Relaxed structures from a DFT study of these cases:
- an N vacancy with added O near the interface of Al2O3 on Al0.25Ga0.75N(0001)
- an N vacancy near the interface of Al2O3 on Al0.25Ga0.75N(0001)

They can include metastable forms and reference structures, such as a clean host or a free molecule. Learned potentials proposed many of the starting structures, and made any amorphous part.

A periodic cell (Al71Ga56H4N74O80, net moment 1 μB), relaxed in HSE06:
285
Lattice="11.4785 0 0 -0.4415 11.47 0 -0.3357 -0.4538 23.5157" pbc="T T T"
N 3.49 0.888 0.015
N 5.575 3.183 0.042
N 2.527 4.003 0.119
N 10.948 4.798 0.118
N 7.842 5.5 0.071
N 0.8 10.092 0.065
N 0.355 1.685 0.202
N 8.724 2.401 0.153
N 4.71 6.296 0.204
N 6.92 8.595 0.187
N 6.535 0.166 0.318
N 1.733 7.085 0.283
N 10.039 7.847 0.331
N 3.945 9.331 0.253
N 9.114 10.923 0.328
Al 5.173 1.462 0.724
Ga 2.181 2.183 0.722
Ga 7.35 3.723 0.685
Ga 10.475 3.01 0.753
Ga 4.317 4.47 0.762
Ga 1.219 5.259 0.805
Ga 9.57 6.003 0.812
Ga 6.536 6.767 0.782
Al 3.485 7.576 0.848
Ga 2.564 10.626 0.757
Ga 10.955 11.342 0.807
Al 8.284 0.722 0.879
Ga 0.354 8.355 0.856
Ga 8.665 9.096 0.902
Al 5.664 9.837 0.858
N 5.172 1.399 2.667
N 2.15 2.175 2.696
N 10.514 2.975 2.706
N 7.401 3.733 2.681
N 4.311 4.5 2.718
N 6.52 6.803 2.738
N 3.395 7.564 2.735
N 5.659 9.89 2.74
N 2.549 10.672 2.717
N 10.946 11.374 2.748
N 8.245 0.688 2.754
N 1.236 5.309 2.758
N 9.611 6.019 2.767
N 0.391 8.311 2.796
N 8.723 9.094 2.818
Al 6.507 0.182 3.321
Al 3.441 0.936 3.325
Ga 0.361 1.701 3.349
Ga 5.639 3.207 3.3
Ga 2.548 3.983 3.337
Ga 3.867 9.37 3.342
Ga 8.733 2.48 3.351
Ga 10.948 4.751 3.382
Ga 7.83 5.508 3.358
Ga 4.75 6.289 3.353
Al 1.68 7.049 3.378
Ga 10.067 7.811 3.386
Ga 6.951 8.582 3.406
Ga 0.806 10.12 3.395
Ga 9.163 10.894 3.393
N 6.537 0.17 5.215
N 3.41 0.904 5.24
N 0.31 1.723 5.305
N 8.784 2.48 5.312
N 5.651 3.238 5.251
N 2.547 3.986 5.288
N 10.93 4.71 5.343
N 7.814 5.551 5.312
N 4.794 6.323 5.312
N 1.666 7.041 5.279
N 10.038 7.844 5.338
N 3.843 9.392 5.291
N 0.825 10.133 5.339
N 9.176 10.842 5.347
N 6.989 8.566 5.358
Ga 5.203 1.442 5.835
Ga 8.287 0.683 5.923
Ga 2.095 2.201 5.923
Al 10.506 2.96 5.946
Ga 7.417 3.74 5.913
Ga 4.321 4.512 5.884
Ga 9.607 6.031 5.922
Al 6.531 6.811 5.91
Ga 3.43 7.592 5.918
Ga 0.35 8.336 5.94
Al 8.735 9.09 5.932
Ga 5.632 9.874 5.91
Al 2.554 10.637 5.908
Ga -0.087 -0.077 5.963
Ga 1.227 5.256 5.952
N 5.233 1.471 7.759
N 4.271 4.5 7.83
N 6.534 6.813 7.8
N 8.753 9.104 7.831
N 2.569 10.613 7.807
N -0.054 -0.047 7.925
N 8.293 0.706 7.885
N 2.055 2.236 7.896
N 10.503 2.906 7.86
N 7.446 3.713 7.868
N 1.258 5.229 7.933
N 9.624 6.018 7.865
N 3.436 7.636 7.876
N 0.352 8.327 7.893
N 5.583 9.883 7.862
Ga 3.465 0.955 8.433
Ga 5.632 3.238 8.424
Ga 4.757 6.304 8.411
Ga 6.959 8.625 8.437
Ga 6.499 0.202 8.489
Al 0.341 1.692 8.538
Al 8.75 2.453 8.455
Al 2.578 3.96 8.478
Ga 10.91 4.721 8.501
Ga 7.845 5.53 8.465
Ga 1.682 7.06 8.505
Ga 10.06 7.8 8.504
Al 3.851 9.399 8.477
Ga 0.822 10.111 8.54
Ga 9.198 10.89 8.502
N 8.769 2.473 10.342
N 4.763 6.279 10.334
N 5.595 3.27 10.369
N 2.646 3.963 10.402
N 7.806 5.539 10.416
N 6.927 8.704 10.375
N 3.832 9.431 10.386
N 6.437 0.212 10.461
N 0.299 1.683 10.503
N 10.871 4.7 10.475
N 1.691 7.032 10.482
N 10.052 7.761 10.454
N 0.841 10.044 10.516
N 9.208 10.887 10.454
O 3.261 0.842 10.903
Ga 7.399 3.719 10.916
Ga 1.227 5.208 10.888
Ga 5.108 1.521 11.028
Al 10.445 2.939 11.045
Al 4.38 4.562 10.986
Ga 6.5 6.869 10.957
Ga 3.493 7.595 10.977
Ga 8.738 9.109 11.004
Al 5.582 9.912 10.994
Ga 8.271 0.693 11.054
Ga 2.019 2.275 11.143
Ga 0.326 8.248 11.146
Ga -0.07 -0.186 11.198
Ga 9.533 6.01 11.172
Al 2.514 10.537 11.215
H 8.301 0.725 12.595
O 1.147 5.008 12.718
O 6.609 7.343 12.723
O 5.33 9.899 12.737
O 7.333 3.374 12.751
O 4.734 4.761 12.75
O 3.884 7.474 12.779
O 9.073 8.956 12.826
O 4.738 2.039 12.854
O 10.394 2.988 12.872
O 1.855 2.469 13.038
O 9.009 6.107 13.011
O -0.244 10.731 13.005
O 2.569 10.66 13.002
O 0.232 7.877 13.051
Al 5.693 3.391 13.632
Al 8.166 7.641 13.559
Al 0.48 3.605 13.697
Al 5.335 8.278 13.7
Al 8.748 2.847 13.754
Al 3.994 6.032 13.803
Al 0.836 6.382 13.792
Al 4.17 10.702 13.865
Al 3.323 2.176 13.999
Al 10.575 9.189 13.956
Al 1.139 11.13 14.222
O 8.694 1.273 14.625
O -0.36 5.339 14.595
O 2.411 6.169 14.654
O 5.544 0.393 14.821
Al 9.333 5.699 14.801
O 6.978 8.548 14.756
O 4.157 3.541 14.857
O 5.116 6.761 14.915
O 4.281 9.282 14.895
O 3.103 0.697 14.999
O 9.604 7.592 14.994
O 0.447 0.782 15.094
O 6.7 2.907 15.084
O 9.028 3.949 15.057
O 0.73 9.626 15.142
O 9.476 10.19 15.123
Al 10.17 0.441 15.271
Al 7.048 1.077 15.435
O 0.829 3.351 15.422
O 7.529 5.844 15.539
Al 8.009 9.535 15.845
Al 6.515 7.229 16.012
Al 7.505 4.133 16.19
Al -0.121 4.737 16.345
Al 4.516 0.753 16.36
Al 2.359 6.345 16.425
O 7.272 11.004 16.409
Al 0.547 1.926 16.571
Al 4.356 3.86 16.601
Al 4.036 9.02 16.58
O 2.517 8.095 16.74
O 10.305 1.288 16.787
O 9.751 5.685 16.823
Al 0.984 9.091 16.787
O 0.74 6.146 16.863
Al 9.645 7.465 16.916
O 6.156 1.331 17.035
O 7.988 8.166 16.983
O 3.819 2.264 17.144
O 5.934 4.413 17.241
O 5.314 7.93 17.232
O 3.268 5.111 17.298
O 10.801 8.77 17.316
O 3.952 10.659 17.304
O -0.209 3.411 17.571
O 8.491 3.703 17.676
Al 7.165 0.282 17.931
O 1.507 1.328 18.013
Al 9.609 2.385 17.963
O 1.561 9.8 18.368
Al 9.079 5.243 18.569
O 8.485 1.101 18.653
Al 3.263 2.234 18.823
O 9.721 7.103 18.868
Al 5.066 7.579 18.955
Al 10.276 9.21 18.986
Al 1.519 -0.088 19.108
Al 5.888 4.544 19.063
O 5.9 10.704 19.089
O 2.102 3.591 19.226
O 8.68 10.017 19.221
Al 4.081 10.569 19.219
O -0.637 10.922 19.191
Al 0.273 3.359 19.349
Al 2.922 5.219 19.251
O 4.645 5.917 19.311
O 3.739 8.729 19.26
O 1.679 6.561 19.36
O 3.395 0.523 19.475
O 10.548 2.06 19.492
O 4.783 3.194 19.537
O 10.639 4.839 19.511
Al 1.94 8.364 19.53
Al 9.84 0.39 19.571
O 7.525 5.119 19.582
Al -0.189 6.571 19.701
Al 7.104 9.605 19.731
O 6.49 8.015 19.815
O 0.113 8.424 19.961
O 1.581 -0.35 21.022
O 6.707 2.003 21.226
O 0.54 3.524 21.226
O 3.038 5.04 21.178
O 3.978 10.527 21.19
O 9.28 0.524 21.294
O 2.044 8.585 21.346
O 3.399 2.201 21.429
Al 5.219 2.855 21.425
O 5.786 4.679 21.425
Al 3.178 0.373 21.55
O 8.926 3.767 21.481
Al 7.583 5.045 21.521
O 10.808 6.287 21.464
O 7.227 9.675 21.5
O 8.011 6.842 21.61
O 4.816 7.558 21.598
O 10.015 9.195 21.624
Al 0.47 9.516 21.632
Al 10.584 4.465 21.716
Al 8.324 2.038 21.775
Al 2.234 3.555 21.752
Al 6.619 7.991 21.76
Al 4.462 5.813 21.853
Al 3.664 8.921 21.904
Al 9.621 7.458 22.021
Al 8.74 10.392 22.027
H 0.011 1.211 22.698
H 6.23 -0.308 22.809
H 1.366 6.656 22.78
